Computed values

| crystal | system | functional | remark | result |
|---|---|---|---|---|
| a free-standing (100) film of 6 cation layers cut from polar orthorhombic (Pca21) Hf0.5Zr0.5O2 | polar axis c, Hf and Zr in alternate planes, with 1 H2O taken up on each face per 26 Å² cell | r2SCAN+rVV10 | not checked against measurements; sensitive to the arrangement of H; the k-mesh can miss a band edge | surface ionization energy at the positive end of the polarization 6.91 eV; ionization energy (IE) at the face with negative polarization charge 7.11 eV; EA of the positively polarized surface 2.52 eV; electron affinity (EA) on the face with negative polarisation charge 2.72 eV; theoretical bandgap (counting any surface states) 4.39 eV |
| isolated slab with 8 metal-atom layers built from bulk ferroelectric Pca21 ZrO2 in the (110) orientation | P ∥ c, 2 × (O → 2 F) per face, 37 Å² cell | one-shot HSE06 on r2SCAN+rVV10 orbitals and geometries | not checked against measurements; the k-mesh can miss a band edge | energy from the valence band maximum to the vacuum level (average of both surfaces) 10.31 eV; mean of the top- and bottom-surface EAs 4.52 eV; theoretical bandgap (counting any surface states) 5.79 eV |
| isolated slab with 6 metal-atom layers built from bulk ferroelectric Pca21 HfO2 in the (001) orientation | polarization along c, 1 NH2⁻ adsorbed on the positive surface and 1 H⁺ on the negative surface per 26 Å² cell | one-shot HSE06 on r2SCAN+rVV10 orbitals and geometries | this method missed its lab check; sensitive to the arrangement of H; the k-mesh can miss a band edge | bulk-referenced ionization potential of the positively polarized surface 6.33 eV; ionisation potential from the bulk valence band maximum at the negatively polarised face 7.62 eV |
| freestanding anatase-phase (I41/amd) TiO2 nanosheet with (101) faces and 4 cation layers | clean film held at -2% biaxial lattice strain | one-shot HSE06 on r2SCAN+rVV10 orbitals and geometries | not checked against measurements; the k-mesh can miss a band edge | energy from the valence band maximum to the vacuum level (average of both surfaces) 8.39 eV |
| a free-standing (01-12) film of 8 cation layers cut from α (corundum, R-3c) Al2O3 | indexed on a 4.8 × 4.8 × 13.0 Å cell, with 1 HF taken up on each face per 24 Å² cell | one-shot HSE06 on r2SCAN+rVV10 orbitals and geometries | not checked against measurements; sensitive to the arrangement of H; the k-mesh can miss a band edge | energy from the valence band maximum to the vacuum level (average of both surfaces) 9.04 eV; mean of the top- and bottom-surface EAs 2.34 eV; theoretical bandgap (counting any surface states) 6.70 eV |